First-principles data

| compound | method | shortest Ir-Ir distance [Å] |
|---|---|---|
| the Σ31 (651)[-111] symmetric tilt grain boundary in fcc Ir | r2SCAN | 2.47 |